DFT results

xonotlite (Ca6Si6O17(OH)2) [#2], species: H2O / r²SCAN / H2O release energy 0.66 eV per molecule / first-stage gravimetric H2O release capacity 2.5 %